First-principles data

Within DFT (LDA), a neutral vacancy on the cadmium sublattice (VCd) (site 2 of 5) in Cd5ZnS3Se3 [P3m1, no. 156] (36-atom host supercell) is found to have a theoretical gap between filled and empty levels of 0.000 eV.